First-principles data

Formula & Space group & Case & Functional & Remark & Result \\
\hline
BaTa2P2 & I4/mmm & on the lattice of BaV2P2 & HSE06 & - & computed VBM–CBM gap 0.00 eV \\
Ge2SiC & Pmm2 & - & WC & - & density of states within about 0.2 eV of the Fermi energy 0.219 states/eV per atom; Fermi velocity averaged over the Fermi surface 9.257 10⁵ m/s \\
SrMg2N2 & P-3m1 & +1.5% uniaxial strain parallel to [1-100] & MN12-SX & - & computed VBM–CBM gap 3.05 eV \\
Ta3Al2 & P4/mbm & - & HSE06 & - & density of states within about 0.2 eV of the Fermi energy 0.230 states/eV per atom \\
Zr4IrCu & Cmmm & - & HISS & - & computed VBM–CBM gap 0.00 eV \\
ZnCd2C3N6 & C2/m & (010) plane strained biaxially by +2%, remaining dimensions unchanged & r2SCAN+D3(BJ)-ATM & without LO-TO splitting & top zone-centre optical mode 2019 cm-1 \\
α-tin monosulfide & Pnma & at 4 GPa & r²SCAN & - & longest Sn–X distance (X = first-shell neighbor) 2.635 Å; dilatation ΔV/V -10.55 % \\
Ga3N2Sb & Cm & - & LDA & - & density of states within about 0.4 eV of the Fermi energy 0.186 states/eV per atom \\